Computed values

| Crystal | System | Functional | Remark | Electric quadrupole coupling constant C_Q of the O-17 nucleus [MHz] | Quadrupolar asymmetry parameter η<sub>Q</sub> |
|---|---|---|---|---|---|
| non-crystalline In-Zn oxide of metal composition In:Zn = 1:2 | O atom (bonded to 1 In and 3 Zn; 3.15 Å from the defect) at interstitial H (charge -1; as H on metal; nearest metals Zn at 1.6 Å, In at 1.9 Å, Zn at 2.7 Å, Zn at 2.8 Å and Zn at 2.8 Å) | DFT (r2SCAN) | such values missed their lab check; a learned potential made the glass; the structure isn't a minimum in HSE06; usually not the lowest form at this charge | 3.29 | 0.39 |